Computed values

Compound & Space group & Method & Atomic volume [Å³ per atom] \\
\hline
NiRu8 & I4/mmm, no. 139 & PET-OMat-S (machine-learned potential) & 13.5 \\